Calculated properties

cubic Rh (Fm-3m, #225), freestanding 1.14-nm-thick (100)-oriented thin film, 6 atomic planes, ordered array of 6.9 N adatoms per nm² on the upper surface
functional: r2SCAN
adsorption height of N relative to the highest film atom: 0.65 angstrom
closest contact distance from adsorbed nitrogen to any rhodium atom: 2.01 angstrom

the gas-phase reaction WOI4 → WOI3 + I
functional: ωB97M-V//PBE0-D3(BJ)
remark: not checked against measurements; unsure, as CCSD(T) disagrees
ΔH_rxn at 298 K: 86.4 kJ mol⁻¹

gas-phase reaction SiHClI⁻ → SiHCl + I⁻
functional: ωB97M-V//ωB97X-D3(BJ)
remark: not checked against measurements
reaction energy for dissociation at 0 K: 1.46 eV

an isolated pair of neutral Ba and Hg atoms, lowest electronic state found, the interaction energy over the bare nuclei's repulsion
functional: scalar-relativistic r2SCAN
remark: not checked against measurements
ratio of the interatomic potential to the unscreened nuclear Coulomb repulsion at 0.4 Å: 0.0577
ratio of the interatomic potential to the unscreened nuclear Coulomb repulsion at 0.45 Å: 0.0456
ratio of the interatomic potential to the unscreened nuclear Coulomb repulsion at 0.5 Å: 0.0367
ratio of the interatomic potential to the unscreened nuclear Coulomb repulsion at 0.6 Å: 0.0245
ratio of the interatomic potential to the unscreened nuclear Coulomb repulsion at 0.7 Å: 0.0166
ratio of the interatomic potential to the unscreened nuclear Coulomb repulsion at 0.8 Å: 0.0116

reaction between HF and Y(OH)₂(OYF₂(H₂O))(H₂O) in water yielding YF₃(H₂O) and Y(OH)₃(H₂O), pure water as a continuum only, non-dissociated solutes at 1 mol/L
functional: DLPNO-CCSD(T)/CBS//B3LYP-D4 plus ωB97M-V/SMD solvation
remark: checked against only a few measurements; the continuum hydrates HF too weakly
free-energy change ΔG from reactants to products at 25 °C: -33.4 kJ mol⁻¹

anatase TiO2 with 2 Dy for Ti and 1 O vacancy in 8 formula units, lowest arrangement found, stress-free, space group P1, the ideal anatase cell's axes a ≤ b, single domain at 0 K and fixed strain
functional: r2SCAN+rVV10 with PBEsol's Born charges and ε∞
remark: this method missed its lab check; the anatase cell is probably only metastable; the anatase cell is partly reconstructed
b-axis relative permittivity between −1 and +1 MV/cm: 23.6
P_ind along b (E = 1 MV/cm, stiffer sense): 1.94 μC/cm2
energy-storage density W at E = 1 MV/cm (E ∥ b, stiffer polarity): 0.97 J/cm³
induced polarisation along the b axis at 1 MV/cm (softer polarity): 2.06 μC/cm2
dielectric energy density at 1 MV/cm applied in the more easily polarised sense of the b axis: 1.03 J/cm³

bare W(110) slab, surface W atom (bonded to 10 W, and to Si and Cl of the adsorbate; 0.1 Å above the adsorbate-free surface's top heavy atom; one of 2 alike) beside reacted SiCl4 (split into ClSi (on W) and 3 × Cl (on W)), adsorption density 0.88 nm⁻²
functional: RPBE ΔSCF on r2SCAN+rVV10 geometries
remark: its lab check passed, but had no case like this; other products may be lower
W 4f7/2 BE (vs. EF, one-point calibration to experiment): 31.23 eV
W 4f7/2 chemical shift referenced to the substrate's own W 4f7/2 line: -0.16 eV

additional Cl atom in a-Ta₃₆Si₁₄N₅₀, in one cell, at the most stable site, with nearby atoms Ta 2.62, Ta 2.82, Si 2.86, N 2.87, N 2.89, N 2.90, Ta 2.95, Ta 2.97, Ta 3.25 Å away, without zero-point energy
functional: r2SCAN
remark: not checked against measurements; a most stable site has a host atom moved to another place, and a lower one may have been missed; a learned potential made the glass
ΔE_sol per atom from Cl₂(g) at the lowest-energy site: -0.77 eV